Computed values

With r²SCAN, we obtain for FeRhSb in F-43m a theoretical energy gap of 0.0 eV.